{"formula": "Ti3PtCo2", "sg": "P4/mmm, tetragonal", "xc": "LDA", "remark": "doubtful: it includes the strain energy of another functional's geometry", "formation energy [eV atom⁻¹]": -0.58}
{"formula": "MgCdZn4Se2Te4", "sg": "C222", "xc": "optB86b-vdW", "remark": "doubtful: it includes the strain energy of another functional's geometry", "formation energy [eV atom⁻¹]": -0.53}
{"formula": "GaAl3P2As2", "sg": "R3m, rhombohedral", "xc": "PBEsol", "formation energy [eV atom⁻¹]": -0.46}
{"formula": "Pt3IrSi2", "sg": "Cm, monoclinic", "xc": "r²SCAN+rVV10", "formation energy [eV atom⁻¹]": -0.76}
{"formula": "BaMgO2", "sg": "P4/nmm, tetragonal", "xc": "HSE06", "formation energy [eV atom⁻¹]": -2.69}
{"formula": "Nb5W", "sg": "Cmmm, orthorhombic", "xc": "HSE06", "formation energy [eV atom⁻¹]": -0.01}
{"formula": "Ag2Te2Se", "sg": "C2/m", "xc": "AM05", "formation energy [eV atom⁻¹]": 0.03}
{"formula": "RbAuS", "sg": "P-6m2, hexagonal", "xc": "RPA@r²SCAN", "formation energy [eV atom⁻¹]": -0.71}
{"formula": "Ag3PO4", "sg": "I-42m", "measured": "Ag3PO4 (P-43n): formation enthalpy = -988.31 kJ/mol, or -1.2804 eV/atom", "xc": "LDA", "formation energy [eV atom⁻¹]": -1.21}
{"formula": "KLuPo2", "sg": "P63/mmc, hexagonal", "xc": "PET-MAD-S 1.6 (machine-learned potential)", "formation energy [eV atom⁻¹]": -1.30}
{"formula": "Rh3PdPt2O6", "sg": "C2/m, monoclinic", "xc": "MACE-MPA-0 (machine-learned potential)", "formation energy [eV atom⁻¹]": -0.60}
{"formula": "ordered Ge3.5Si1.5C2", "sg": "R3m, rhombohedral", "xc": "rev-vdW-DF2", "formation energy [eV atom⁻¹]": 0.54}
{"formula": "Sc3HfAl8", "sg": "P3m1, trigonal", "xc": "PBEsol", "formation energy [eV atom⁻¹]": -0.47}
{"formula": "Cd2HgO3", "sg": "R-3m", "xc": "PBEsol", "formation energy [eV atom⁻¹]": -0.84}
{"formula": "ordered HgS0.8Se0.2", "sg": "I-4, tetragonal", "xc": "PET-OMAD-S (machine-learned potential)", "formation energy [eV atom⁻¹]": -0.19}
{"formula": "SiGeSb", "sg": "P-3m1, trigonal", "xc": "PET-OMAD-S (machine-learned potential)", "remark": "doubtful: it relaxed to a cell whose proportions differ from the given one's by over 8%", "formation energy [eV atom⁻¹]": 0.28}
{"formula": "YScV2O8", "sg": "I-4m2", "xc": "SCAN", "remark": "doubtful: it includes the strain energy of another functional's geometry", "formation energy [eV atom⁻¹]": -3.28}
{"formula": "chalcopyrite lithium indium disulfide", "xc": "HSE06", "formation energy [eV atom⁻¹]": -1.08}
{"formula": "TiV3C4", "sg": "Pmm2", "xc": "HSE06", "formation energy [eV atom⁻¹]": -0.08}
{"formula": "V4PdSi5", "sg": "P4/mmm, tetragonal", "xc": "r²SCAN+SOC", "formation energy [eV atom⁻¹]": -0.19}
{"formula": "K2PtAs2", "sg": "Cmcm", "xc": "PBEsol", "formation energy [eV atom⁻¹]": -0.47}
{"formula": "ZrMoN2", "sg": "Amm2, orthorhombic", "xc": "HSE06", "remark": "doubtful: it includes the strain energy of another functional's geometry", "formation energy [eV atom⁻¹]": -0.99}
{"formula": "Mn2FeSn", "sg": "F-43m, cubic", "xc": "optB88-vdW", "formation energy [eV atom⁻¹]": 0.21}
{"formula": "TaNb3SbN3", "sg": "Cm", "xc": "r²SCAN", "formation energy [eV atom⁻¹]": -0.67}